Formula & Symmetry & Theory & Result \\
\hline
hexagonal Zr$_3$SiC$_2$ & P6$_3$/mmc & r2SCAN & mean interband ε2 from 800 to 2500 nm 20 \\
LiMgPtSn & F-43m & r2SCAN & unscreened plasma energy of free electrons 6.63 eV; lowest plasmon 2.07 eV; width of clear window above plasmon 0.21 eV; plasmonic quality −ε1/ε2 at 633 nm 1.3; sunlight absorbed by an opaque piece 35 %; daylight through a 10 nm film 81 % \\